## ZnO, complex of S substituting for O and a H interstitial, charge +1
r2SCAN meta-GGA results
remark: such values missed their lab check, which had only other elements
Zn 2p binding energy shift relative to defect-free bulk in the initial-state approximation (single atom 1.9 Å from the defect centre): 1.90 eV
Zn 2p binding energy shift relative to defect-free bulk in the initial-state approximation (single atom 2.5 Å from the defect centre): 0.67 eV
initial-state Zn 2p BE shift vs. the perfect crystal (avg. of 2 atoms, 2.6 Å from defect center): 0.89 eV
Zn 2p binding energy shift relative to defect-free bulk in the initial-state approximation (single atom 3.3 Å from the defect centre): 0.94 eV
initial-state Zn 2p BE shift vs. the perfect crystal (avg. of 2 atoms, 3.5 Å from defect center): 0.57 eV
Zn 2p binding energy shift relative to defect-free bulk in the initial-state approximation (single atom 4.2 Å from the defect centre): 0.62 eV